## Ir4Pt4Cu3Ni3 (space group P1)
DFT (LDA) results
remark: doubtful: it includes the strain energy of another functional's geometry
ΔH_mix relative to Ir2Pt2Cu3 (C2/m) and Ir2Pt2Ni3 (C2/m): 1.538 meV per atom

## CoNi2Cu (space group I4/mmm), (100) surface, 3.5 Å film
DFT (LDA) results
total magnetic moment per atom: 0.7 μB per atom

## Cd3Zn3SSe5 (space group P3m1), gallium atom occupying a cadmium lattice site (site 3 of 3), 1 in 9
DFT-HSE06 results
remark: doubtful: it includes the strain energy of another functional's geometry
ΔE_sub: 1.2 eV

## Ru5Pt3 (space group Cmm2), neutral platinum-on-ruthenium antisite defect (next to 6 Pt and 6 Ru), 32-atom cell, Ru-rich
r²SCAN+D3(BJ)-ATM results
formation enthalpy: 0.2 eV